Simulation summary

Formula	Space group	System	Method	Remark	Result	experiment
Y2O3	R-3c	-	HSE06@PBE	-	theoretical smallest direct gap 6.240 eV	Y2O3 (Ia-3): band gap = 5.6 eV (approximate value)
Na3TaF8	C2/c	+2% biaxial strain in the (100) plane, other dimensions held	GW (G0W0 from PBE)	-	theoretical electronic band gap 9.0 eV	-
NaTe	No. 194	0.5 GPa	AM05	doubtful: the cell's symmetry or starting geometry may have kept it from a lower structure	average DOS within approximately ±0.4 eV of the Fermi level 0.427 states/eV per atom	-
Sc3CoRh2Pt6	No. 12	(001) in-plane biaxial strain of -2.4%	BEEF-vdW	-	average DOS within approximately ±0.4 eV of the Fermi level 0.822 states/eV per atom; near-E_F spin polarization -16.39 %; largest on-site spin moment 1.574 Bohr magnetons	-
wurtzite AlP	P63mc	-2.25% biaxial strain in the (0001) plane, other dimensions held	GLLB-SC	doubtful	electron effective mass 0.39 m_0	-
Co6Sn5Al	No. 65	(010) in-plane biaxial strain of +1.2%	DFT (r2SCAN)	-	volume 15 Å3/atom	-
Zn2HgP6F6	No. 12	-	hybrid DFT (HSE06)	-	theoretical electronic band gap 1.6 eV	-
Ba3Sn2GeF18	No. 155	-	DFT-PBEsol	-	E_f -3.1 eV/atom	-